Computed values

At the DFT (PBEsol) level, ZnHg2SeTe2 [P3m1] shows a shear modulus (Hill average) of 16.43 GPa, a Young's modulus (Hill average) of 44.14 GPa, an elastic constant C11 of 72.11 GPa, an elastic constant C12 of 35.17 GPa, an elastic constant C13 of 31.92 GPa and an elastic constant C33 of 81.06 GPa.
According to HSE06 hybrid DFT, CaLa<sub>2</sub>YRu intermetallic [P4/mmm] has a calculated band gap of 0.00 eV.